{"formula": "Si3Ge4", "sg": "C2/m", "case": "at 2 GPa", "xc": "r2SCAN", "V/N [A^3/atom]": 21.0}
{"formula": "Mg6GeO8", "sg": "Fm-3m, no. 225", "xc": "LDA", "hole eff. mass (directional harmonic avg.) [m_0]": 2.366}